DFT results

r2SCAN run on SnSe, isolated sheet (remark: doubtful: it relaxed to a cell whose proportions differ from the given one's by over 8%) finished: minimum optical phonon frequency ω_min at the Γ point (imaginary modes negative) = 51.09 cm-1
PW91 run on PbSnSSe, isolated sheet, both in-plane lattice constants changed by -1.5% (remark: doubtful) finished: CBM depth below vacuum = 3.3 eV
HSE06@PBE run on GaIn2Se3, isolated sheet, uniaxial strain ε_xx = -0.5%, x ∥ shortest lattice vector finished: CBM depth below vacuum = 3.8 eV
AM05+U run on WTi3O8 (space group C2/m) finished: net magnetization = 0.1 μB per atom
WC run on rhombohedral NbTaLi2O6 (space group R-3, no. 148) finished: calculated E_g^dir = 2.889 eV
PBEsol run on trigonal ordered Cd0.5Hg0.5S (space group P3m1, no. 156), +1.6% (10-10) biaxial strain finished: minimum optical phonon frequency ω_min at the Γ point (imaginary modes negative) = 33.28 cm-1
r2SCAN run on monoclinic ordered Sn0.25Si0.75O2 (space group C2/m, no. 12), +1% (100) biaxial strain finished: V/N = 9 A^3/atom
PET-OMat-S (machine-learned potential) run on rhombohedral WMg2GeO6 (space group R3, no. 146) finished: minimum optical phonon frequency ω_min at the Γ point (imaginary modes negative) = 94.62 cm-1
PBEsol+D3 run on cubic Si5C3 (space group P-43m, no. 215), +3% (001) biaxial strain (remark: without LO-TO splitting) finished: highest Γ-point phonon frequency = 664 cm-1
GFN1-xTB (tight binding) run on In5P3As2 (space group I-4m2) finished: V/N = 27 A^3/atom
HSE06@PBE run on monoclinic ordered GeS0.25Se1.75 (space group C2, no. 5), +1.5% (010) biaxial strain, out-of-plane dimension fixed finished: calculated band gap E_g = 2.7 eV
LDA run on tetragonal TaNiCoSi (space group P4mm, no. 99) finished: crystallographic density D_x = 11.25 g/cm3, mean nearest-neighbour distance = 2.406 Å, unit cell dimension a = 2.816 Å, cell length c = 6.080 Å, mean distance between the tantalum site and the 6 closest atoms = 2.634 Å
WC run on β-CoAl finished: average Fermi velocity = 3.003 10⁵ m/s
Vashishta (force field) run on 3C-SiC (space group F-43m) finished: ΔE (vs. R3m phase) = -12.93 meV/atom
LDA run on rhombohedral Al2NP (space group R3m, no. 160) finished: minimum optical phonon frequency ω_min at the Γ point (imaginary modes negative) = 149.3 cm-1
r2SCAN run on inverse spinel Ga2MgO4 (space group Imma, no. 74), uniaxial strain ∥ [010]: -2.4% finished: electron band mass = 0.28 m_0
PET-OMat-S (machine-learned potential) run on hexagonal K3P (space group P63/mmc, no. 194) finished: V/N = 36 A^3/atom
WC run on In2Ga3PSb4 (space group R3m), -3% biaxial strain in the (10-10) plane (remark: doubtful: the k-mesh, or the interpolation on it, may be too coarse) finished: DOS within ~0.2 eV of E_F = 0.078 states/eV per atom
LDA run on monoclinic Co2VTiSi2 (space group P21/m, no. 11) (remark: doubtful: the average over energy may be far from the value at the Fermi level itself, and can even change the other way) finished: DOS within ~0.4 eV of E_F = 0.747 states/eV per atom
EAM (force field) run on AgNi (space group P3m1) (remark: without LO-TO splitting) finished: highest Γ-point phonon frequency = 258 cm-1
PET-OMat-S (machine-learned potential) run on hexagonal Al2CuAg (space group P-6m2, no. 187) finished: K_0 = 99 GPa
rSCAN run on trigonal NiCoSi (space group P3m1, no. 156) (remark: doubtful: it includes the strain energy of another functional's geometry) finished: formation energy per atom = -0.4 eV per atom
PBE run on tetragonal Ta3As5 (space group P4/mmm, no. 123) finished: DOS within ~0.2 eV of E_F = 0.723 states/eV per atom
PET-OMat-S+D3(BJ) (machine-learned potential) run on ordered HfS1.5Se0.5, isolated sheet, uniaxial strain of +1.5% in the sheet plane, transverse to the shortest primitive vector (remark: without LO-TO splitting) finished: highest Γ-point phonon frequency = 314 cm-1
PET-OMat-S (machine-learned potential) run on monoclinic Mo5NbN6 (space group C2/m, no. 12), uniaxial strain ∥ [001]: +3% finished: V/N = 10 A^3/atom
revPBE run on WNbS2Se2, isolated sheet, both in-plane lattice constants changed by +3% (remark: doubtful) finished: work function Φ = 5.7 eV
PET-OMat-S (machine-learned potential) run on orthorhombic WS3 (space group Imma, no. 74), +2% (010) biaxial strain, out-of-plane dimension fixed finished: ΔE vs. the undeformed cell = 10.23 meV/atom, average in-plane normal stress (+ tensile, − compressive) = 3.807 GPa
PBEsol run on CuAu-I ordered In0.5Ga0.5As, uniaxial strain ∥ [110]: +3% (remark: without LO-TO splitting) finished: highest Γ-point phonon frequency = 234 cm-1
PBEsol run on orthorhombic ZrGe (space group Cmcm, no. 63) finished: formation energy per atom = -0.6 eV per atom
PBE run on tetragonal Ga2S2Te (space group I4/mmm, no. 139), constrained to the In2S2Te lattice finished: mean nearest-neighbour distance = 2.844 Å, mean distance between the gallium site and the 5 closest atoms = 2.726 Å
HSE06+D3(BJ) run on Sn3GeSe8 (space group P-3m1) finished: calculated band gap E_g = 0.7 eV
PBE run on monoclinic In5S5Cl (space group P21/m, no. 11), +0.75% (001) biaxial strain (remark: doubtful: the k-points may have missed a band edge, or a crossing of bands) finished: hole conductivity effective mass (directional harmonic mean) = 0.870 m_0